| crystal | symmetry | system | theory | remark | result |
|---|---|---|---|---|---|
| alpha-quartz SiO2 | P3221 | Te on O's site, charge +1, spin 1/2, about C1 symmetry | HSE06 | - | total spin population on the O atoms 0.22 electrons; total spin population on the Si atoms 0.01 electrons; total spin population on the Te atoms 0.77 electrons |
| rutile tin(IV) oxide | - | Zn_Sn defect, charge +2, S = 2, approximately C2v symmetry | HSE06 | a lower, rearranged state exists | total spin population on the O atoms 4.05 electrons; total spin population on the Sn atoms -0.06 electrons; total spin population on the Zn atoms 0.01 electrons |